DFT results

At the r²SCAN+rVV10 level, perovskite-phase BaTiO<sub>3</sub> with Na occupying 1 of the Ba sites and Nb occupying 1 of the Ti sites in 8 formula units (single quasi-random supercell, zero stress) (remark: not checked against measurements) shows an energy of formation from the perovskites, 0.875 BaTiO<sub>3</sub> + 0.125 NaNbO<sub>3</sub> of 46.9 meV per formula unit.